Simulation summary

crystal  space group  case  method  result
Ni₂Si  P6₃/mmc  fixed Pd₂Si cell  AM05  mean density of states in a window of roughly ±0.2 eV centred on E_F 0.791 states/eV per atom; highest spin magnetic moment among all atomic sites 0.000 μ_B
VCr₂B₄  Immm  -  DFT (PBEsol)  mean density of states in a window of roughly ±0.2 eV centred on E_F 0.600 states/eV per atom
CaCdSn  P63/mmc  -  DFT (PBEsol)  mean density of states in a window of roughly ±0.2 eV centred on E_F 0.266 states/eV per atom
Ag₂Al  Cmmm  uniaxial strain ∥ [010]: +1%  rMS-RPBEl  mean density of states in a window of roughly ±0.2 eV centred on E_F 0.247 states/eV per atom
NiAgPd₂In₂  P3m1  -  r2SCAN meta-GGA  mean density of states in a window of roughly ±0.2 eV centred on E_F 0.420 states/eV per atom
GeRhF6  R-3  -  mTASK  mean density of states in a window of roughly ±0.2 eV centred on E_F 0.424 states/eV per atom; electron spin polarization in an energy window around E_F 100 %; highest spin magnetic moment among all atomic sites 0.914 μ_B
In₂CuCrS₄  Amm2  -  r2SCAN meta-GGA  mean density of states in a window of roughly ±0.2 eV centred on E_F 0.169 states/eV per atom; electron spin polarization in an energy window around E_F 54.40 %; highest spin magnetic moment among all atomic sites 3.709 μ_B
ZnAsP  P3m1  -  TM  mean density of states in a window of roughly ±0.2 eV centred on E_F 0.314 states/eV per atom; average v_F 9.234 10⁵ m/s
Ag₅Li₃  P4/mmm  +0.5% equibiaxial strain in (110)  optB88-vdW  mean density of states in a window of roughly ±0.2 eV centred on E_F 0.352 states/eV per atom
LaAu₂Zn₂  I4/mmm  -  AM05  mean density of states in a window of roughly ±0.2 eV centred on E_F 0.522 states/eV per atom
Ir4MgZnAl2  I4/mmm  -  DFT-LDA  mean density of states in a window of roughly ±0.2 eV centred on E_F 0.316 states/eV per atom
Ti₂Ag  I4/mmm  +1.5% axial strain along [100] at fixed cross-section  DFT (PBEsol)  mean density of states in a window of roughly ±0.2 eV centred on E_F 0.711 states/eV per atom; average v_F 3.239 10⁵ m/s; energy relative to the unstrained structure 2.021 meV per atom; uniaxial tensile stress (negative in compression) 2.808 GPa